First-principles data

With r²SCAN, we obtain for GaPTe$_2$Se$_2$ [P1, triclinic] a D$_{calc}$ of 4.659 g cm⁻³, an avg. NN distance r$_{NN}$ of 2.346 angstrom, a lattice parameter a of 6.092 angstrom, a length of lattice vector b of 6.110 angstrom, a unit-cell edge length c of 6.367 angstrom and an average of the 2 shortest interatomic distances from the Te site of 2.559 angstrom.
With PBEsol, we obtain for TaLu$_3$O$_7$ [C222$_1$, orthorhombic] a D$_{calc}$ of 9.782 g cm⁻³, an avg. NN distance r$_{NN}$ of 2.070 angstrom, a lattice parameter a of 7.413 angstrom, a length of lattice vector b of 10.29 angstrom, a unit-cell edge length c of 7.281 angstrom and a mean first-shell distance at the Lu site of 2.346 angstrom.
Calculations on CuAg$_2$GeS$_4$ [I$\bar{4}$, tetragonal] with r²SCAN yield a D$_{calc}$ of 4.803 g cm⁻³, an avg. NN distance r$_{NN}$ of 2.315 angstrom, a lattice parameter a of 5.635 angstrom, a unit-cell edge length c of 10.45 angstrom and an average of the 4 shortest interatomic distances from the Ge site of 2.240 angstrom.
With r²SCAN, we obtain for CuPdTi$_6$ [Pm$\bar{3}$, cubic] a D$_{calc}$ of 6.019 g cm⁻³, an avg. NN distance r$_{NN}$ of 2.565 angstrom, a lattice parameter a of 5.015 angstrom and an average of the 12 shortest interatomic distances from the Cu site of 2.799 angstrom.
Calculations on Mg2SiO4 [Fd-3m] (+3% biaxial strain in the (110) plane) with r²SCAN yield a D$_{calc}$ of 3.414 g cm⁻³, an avg. NN distance r$_{NN}$ of 1.795 angstrom, a minimum distance from Si to its nearest neighbors of 1.675 angstrom, a longest Si–neighbour distance in the first coordination sphere of 1.682 angstrom and an ε$_⊥$ (normal to the (110) plane) of -1.492 %. Measurements on unstrained Mg2SiO4 (γ spinel, Fd-3m) find a density of 3.55 g/cm³ (298 K, magnesium end-member).
With r²SCAN, we obtain for Mg$_4$CaGe$_3$ [P4/mmm, tetragonal] a D$_{calc}$ of 3.378 g cm⁻³, an avg. NN distance r$_{NN}$ of 2.745 angstrom, a lattice parameter a of 4.465 angstrom, a unit-cell edge length c of 8.760 angstrom and an average of the 16 shortest interatomic distances from the Ca site of 3.478 angstrom.
Calculations on LuTiNO2 [I212121] with r²SCAN yield a D$_{calc}$ of 7.944 g cm⁻³, an avg. NN distance r$_{NN}$ of 2.020 angstrom, a lattice parameter a of 5.380 angstrom, a length of lattice vector b of 5.464 angstrom, a unit-cell edge length c of 7.647 angstrom and an average distance d$_{avg}$ from Lu to the 5 nearest atoms of 2.268 angstrom.
Calculations on InLaF$_6$ [Fm$\bar{3}$m, cubic] (biaxially strained by +1% in the (001) plane) with r²SCAN yield a D$_{calc}$ of 3.503 g cm⁻³, an avg. NN distance r$_{NN}$ of 2.115 angstrom, a minimum distance from F to its nearest neighbors of 2.073 angstrom, a longest F–neighbour distance in the first coordination sphere of 2.357 angstrom and an ε$_⊥$ (normal to the (001) plane) of -0.183 %.